Calculated properties

| Crystal | System | Theory | Cu-N distance (center to ligand) [Å] | Cu-C distance (center to ligand) [Å] | C2H4-Cu-N angle [degrees] | N-Cu-N angle [degrees] |
|---|---|---|---|---|---|---|
| gaseous Cu(nacnac)(C2H4) | name: (N,N'-dimethyl-2,4-pentanediiminato)(ethylene)copper | ωB97X-D3(BJ) | 1.934 | 2.003 | 129 | 101 |